hexagonal gallium mononitride, magnesium–fluorine defect pair (Mg_{Ga}–F_{i}), charge 0, Cs symmetry, local vibrational mode: the 4th highest of 6, shared by the defect's F and Mg, in a phonon gap | r2SCAN meta-GGA (remark: its lab check passed, but had no case like this) | harmonic vibrational frequency: 483 cm^-1 | harmonic mode frequency ω (defect Mg as ²⁶Mg instead of ²⁴Mg): 475 cm^-1 | harmonic vibrational frequency with one ¹⁴N atom 1.50 Å from the defect's F replaced by ¹⁵N: 477 cm^-1
α-cristobalite SiO2(101) surface with 4.9 single silanol groups per nm², gain peak (mostly the antisymmetric C-H stretch of CH2 bonded to two C) in the infrared difference spectrum (after less before, reacting groups only, field normal to the surface, 20 cm-1 line width) of the step Ru(chd)(CO)3 → Ru(chd)(CO)2* + CO (chd = 1,3-cyclohexadiene), 1.6 nm² cell | r2SCAN+rVV10 (remark: such values missed their lab check in r2SCAN+rVV10; the product may have lower forms) | harmonic frequency: 3063 cm^-1
2H-moly disulfide in P6_3/mmc, oxygen–titanium defect pair (OS–TiMo), 2H polytype, at the measured lattice, charge -1, Cs symmetry, local vibrational mode: the 2nd highest of 3 | RPBE (remark: may lie within the host's longitudinal optical band) | harmonic vibrational frequency: 475 cm^-1
4H-SiC(0001) with 1 ML of OH atop the surface Si atoms, gain peak (mostly the antisymmetric deformation of CH3 bonded to N) in the infrared difference spectrum (after less before, reacting groups only, field normal to the surface, 20 cm-1 line width) of the step O-H* + Hf(NMe2)4 → O-Hf(NMe2)3* + HNMe2, 1.0 nm² cell | r2SCAN+rVV10 (remark: an idealized termination; the product may have lower forms) | harmonic frequency: 1511 cm^-1
clean Ru(0001), gain peak (mostly the symmetric C-H stretch of CH3 bonded to C) in the infrared difference spectrum (after less before, reacting groups only, field normal to the surface, 20 cm-1 line width) of the step ZnEt2 → ZnEt* + Et*, 1.0 nm² cell | r2SCAN+rVV10 (remark: such values missed their lab check in r2SCAN+rVV10; the product may have lower forms) | harmonic frequency: 2988 cm^-1
Si(100)-(2×1), with one H on each dimer atom, band of the rock of CH3 bonded to C (mixed with the N-C stretch of CH3 bonded to N; the higher in wavenumber of 2 such; one mode per cell) at the reacting site after the step Si-H* + Hf(NEtMe)4 → Si-Hf(NEtMe)3* + HNEtMe, 1.2 nm² cell | rev-vdW-DF2 (remark: the product may have lower forms) | harmonic frequency: 1190 cm^-1
amorphous InGaZnO4 with 6.9 OH/nm², band of the O-H stretch of OH bonded to Ga (one mode per cell) at the reacting site before the step O-H* + O-SiH3* → (O)2SiH2* + H2 (earlier: SiH3(NiPr2) binds at O-H and loses NiPr2 as HNiPr2), 1.2 nm² cell | r2SCAN+rVV10 (remark: such values missed their lab check in r2SCAN+rVV10; one small patch, and a learned potential made the glass) | harmonic frequency: 3804 cm^-1 | 0→1 transition wavenumber (Morse oscillator estimate): 3619 cm^-1 | harmonic frequency with H replaced by D: 2769 cm^-1
bare Ir(111), band of the antisymmetric Co-C stretch of CH bonded to two C and Co (2 modes per cell) at the reacting site after the step CoCp(CO)2 → Co(C5H5)(CO)* + CO*, 1.0 nm² cell | GGA-PBEsol (remark: such values missed their lab check in r2SCAN+rVV10; the product may have lower forms) | intensity-weighted average harmonic wavenumber: 364 cm^-1